Computed values

compound  system  method  ω_harm (64-site cell, 1 k-point) [cm-1]
Ge  B at a substitutional site, at the measured lattice, charge -1, Td symmetry, local vibrational mode: the only one, 3-fold degenerate  HSE06  561